Calculated properties

Q: What does optB88-vdW//rev-vdW-DF2 give for NO on Ru(0001) precovered with 1.3 ethylbenzene molecules per nm² (1.59 nm² cell, PhEt: ethylbenzene) (remark: the same calculation in rev-vdW-DF2 missed its lab check on clean surfaces; the clean surface's cell may differ in width)?
A: The ΔE_ads relative to the clean surface (positive = weaker adsorption) is -0.08 eV.